Within r2SCAN, the point defect F_As in InAl3As4 [P-43m, cubic] (alloy with ordered site occupancies) is found to have a Bader charge of the F atom in charge state +2 of -0.97 e, a Bader charge of the F atom in charge state 0 of -1.00 e, a Bader charge of the F atom in charge state -1 of -1.01 e and a Bader charge of the F atom in charge state -2 of -0.95 e.